Calculated properties

TiAl5 in Cmmm by r2SCAN → spectral width of the indefinite-permittivity range 0.00 eV, mean ε2 over 800–2500 nm (interband only, no Drude term) 52
FO4SeTl3 in P-43m by r2SCAN → mean Bader effective charge QB of Tl 0.83 e, mean Bader effective charge QB of Se 2.92 e, mean Bader effective charge QB of O -1.14 e, mean Bader effective charge QB of F -0.82 e
GaO4Sb in I41md by r2SCAN → me* 0.26 m_e
ordered Ti2In0.5Ga0.5N in P-6m2 by r2SCAN → ε1 at 633 nm 5.5, ε″(633 nm) 24
C8H10FeO4 in P-1 by r2SCAN+rVV10 → b-axis hole effective mass 12 m_e
Ag3LiO6Ru2 in C2/m by r2SCAN → αs (opaque sample) 71 %, daylight transmission at 10 nm thickness 48 %, spectral width of the indefinite-permittivity range 0.00 eV, mean ε2 over 800–2500 nm (interband only, no Drude term) 5.9
FeRbSe3Ta in P21/m by r2SCAN → occupation n_4p per Se atom 4.7, barycentre of the filled part of the Se 4p band referenced to the valence band edge Ev -3.76 eV
Mo2Na3O6Tb in C2/m by r2SCAN+U → elastic constant C11 210 GPa, elastic constant C12 67.0 GPa, elastic constant C13 56.2 GPa, elastic constant C22 204 GPa, elastic constant C23 54.7 GPa, elastic constant C33 155 GPa
KO12P3U2 in R-3c by r2SCAN+U → compression modulus 78 GPa
BiBSe3O9 in P21/c by r2SCAN → me* 2.40 m_e
Ba2MoO6Sr in P21/c by r2SCAN → nearest-neighbour Mo–O distance 1.93 angstrom, nearest-neighbour Sr–O distance 2.43 angstrom, nearest-neighbour Ba–O distance 2.69 angstrom
Ag6MgSc2 in C2/m by r2SCAN → occupation n_3d per Sc atom 1.9, band center ε_3d − EF of occupied Sc states -1.88 eV, occupation n_4d per Ag atom 9.8, band center ε_4d − EF of occupied Ag states -5.19 eV